DFT results

In3AlAs4 (space group P-43m), Hf on Al's site, an ordered alloy
functional: DD-RSH-CAM + a hydrogenic model with r²SCAN's band mass
remark: spin-orbit coupling matters here, and is left out; less sure for a partly filled d or f shell; this method missed its lab check
(0/+) donor level above the valence band: 1.15 eV
(0/+) donor level below the conduction band: 0.00 eV